First-principles data

With r2SCAN+U, we obtain for Ba2CrTaO6 (P63/mmc) a Ta quadrupolar coupling magnitude of 332 MHz and a highest NQR transition frequency for Ta of 71.1 MHz.
With r2SCAN+rVV10, we obtain for C19H16ClNO (P-1) a shortest C–H bond length of 1.08 angstrom, a shortest C–N bond length of 1.29 angstrom, a shortest C–O bond length of 1.35 angstrom, a nearest-neighbour spacing d(C–C) of 1.37 angstrom and a shortest C–Cl bond length of 1.74 angstrom.